{"compound": "In2HfBr2I4", "space_group": "C2/m", "method": "PBEsol", "direction-averaged hole mass mh (harmonic mean) [m_e]": 0.601}
{"compound": "Be4CdSSe4", "space_group": "Imm2", "method": "r2SCAN", "direction-averaged hole mass mh (harmonic mean) [m_e]": 0.438, "shear modulus (VRH average) [GPa]": 44.02, "aggregate Young's modulus Y (VRH) [GPa]": 110.5, "Poisson's ratio (Voigt–Reuss–Hill average)": 0.256, "polycrystalline longitudinal elastic wave velocity vl [km s⁻¹]": 5.500}